| Formula | Space group | System | Method | Result |
|---|---|---|---|---|
| hafnium zirconium nitride (HfZr2N) | Immm | - | DFT (r2SCAN) | volume 18 Å³/atom |
| Y3Pt2In3 intermetallic | P-62m | - | r2SCAN+rVV10 | density 9.04 g/cm³; energy above competing phases 23 meV/atom; cohesive energy 5.15 eV/atom; states at Fermi level 0.55 per eV per atom |
| MgBeTe2 | I-42d | - | Boltzmann equation in the hybrid HSE06 | share of the lattice thermal conductivity that is tunnelling between modes at 300 K by the Boltzmann equation in HSE06 0.63 %; ratio of the lattice thermal conductivity in HSE06 at 300 K in the best direction to that in the worst 1.15; lattice thermal conductivity in HSE06 at 300 K in the worst direction 14.85 W/(m K); mean width of the phonons, as a share of their frequency, in HSE06 at 300 K 0.5 %; mean lattice thermal conductivity at 300 K by the Boltzmann equation in HSE06 16.31 W/(m K) |
| Y4C2F | Imma | - | hybrid DFT (HSE06) | formation energy -1.1 eV/atom |
| sodium palladium hydride (Na2PdH2) | I4/mmm | - | r2SCAN+rVV10 | formation energy -0.3 eV/atom |
| calcium bismuth fluoride (Ca2BiF) | Cmcm | temperature: 900, bands: hse06, carriers: electrons, doping: 19 | AMSET without the carriers' screening of phonons (r2SCAN's bands fitted to HSE06's, with spin-orbit coupling) | Seebeck coefficient with 10¹⁹ electrons per cm³ at 900 K by AMSET -282 μV/K; peak power factor with electrons at 900 K by AMSET 3.7 μW/(cm K²); peak power factor with electrons at 900 K by AMSET along the best axis 5.9 μW/(cm K²); ratio of the best axis's peak power factor with electrons at 900 K by AMSET to the worst axis's at that doping 2.8; peak figure of merit with electrons at 900 K for an assumed lattice 0.26 |
| hexagonal lithium peroxide | - | - | Boltzmann equation in r2SCAN | share of the lattice thermal conductivity that is tunnelling between modes at 300 K by the Boltzmann equation in r2SCAN 8.05 %; ratio of the best direction's lattice thermal conductivity to the worst's at 300 K by the Boltzmann equation in r2SCAN 1.29; lattice thermal conductivity in its worst direction at 300 K by the Boltzmann equation in r2SCAN 5.67 W/(m K); mean width of the phonons, as a share of their frequency, at 300 K by the Boltzmann equation in r2SCAN 3.99 %; mean lattice thermal conductivity at 300 K by the Boltzmann equation in r2SCAN 6.77 W/(m K); mean lattice thermal conductivity in r2SCAN at 300 K in grains of 20 nm 4.93 W/(m K) |
| ZnBe2Te3 | Cc | - | Boltzmann equation in r2SCAN | share of the lattice thermal conductivity that is tunnelling between modes at 300 K by the Boltzmann equation in r2SCAN 0.59 %; ratio of the best direction's lattice thermal conductivity to the worst's at 300 K by the Boltzmann equation in r2SCAN 1.16; lattice thermal conductivity in its worst direction at 300 K by the Boltzmann equation in r2SCAN 16.04 W/(m K); mean width of the phonons, as a share of their frequency, in r2SCAN at 300 K 0.5 %; mean lattice thermal conductivity in r2SCAN at 300 K 17.45 W/(m K) |
| Sc5SiS4 | I4/m | - | DFT (r2SCAN) | net magnetic moment 0.0 μB/atom |
| Heusler Co2VAl | - | j: 0.2, double counting: fixed, bands: r2scan, kelvin: 600 | r2SCAN+DMFT at 600 K with J = 0.2 eV and a fixed double counting | resistivity's change with a tenth of the assumed scattering rate 65 % |
| Sr8P5I | I-4 | - | r2SCAN+rVV10 | net magnetic moment 0.0 μB/atom |
| MgCd2Se3 | Imm2 | - | hybrid DFT (HSE06) | computed band gap 2.2 eV |